| crystal | space group | system | functional | result |
|---|---|---|---|---|
| Ni3GeS2Se2 | C2 | - | DFT-r2SCAN | lattice constant a 11.77 Å; lattice constant b 5.221 Å; lattice constant c 5.238 Å |
| (10-10)-oriented RhCo surface | P-3m1 | thickness t = 11.3 Å | DFT-r2SCAN | surface energy 2.40 J/m² |
| HfNbC | Cm | - | optB86b-vdW | density of states within about 0.4 eV of the Fermi level 0.676 states/eV per atom |
| Zr5Pb3Se | P63/mcm | P substituting for Se, 1 in 4 | DFT (LDA) | density of states within about 0.4 eV of the Fermi level 0.541 states/eV per atom |